DFT results

rev-vdW-DF2 gives Hf(MeCp)2 adsorbed on Si-terminated HfSi(210) (axes b < c < a) a nearest surface Si distance from adsorbate Hf of 2.71 angstrom, a shortest Hf-Hf bond length at the adsorbate/surface interface of 3.62 angstrom, a nearest surface Hf distance from adsorbate C of 2.64 angstrom, a nearest surface Hf distance from adsorbate H of 2.20 angstrom, a longest Hf-C bond length in the adsorbate of 2.58 angstrom and a max. C-C bond length (adsorbate) of 1.50 angstrom.